compound & system & theory & remark & isotropic part of the hyperfine interaction with cadmium-111 [MHz] & anisotropic ¹¹¹Cd hyperfine coupling constant b (A∥ = a + 2b) [MHz] \\
\hline
Ga1 N1 & $\mathrm{Cd_{Ga}}$-$\mathrm{Cd_{Ga}}$ pair, charge +1, spin 3/2, about C1 symmetry, nucleus: Cd with 4 N at 2.12 to 2.23 Å, part of the defect, 2.17 Å from the atom with the most spin & PBEsol on HSE06 geometries & the isotropic part lacks core polarization & 89.0 & 4.17 \\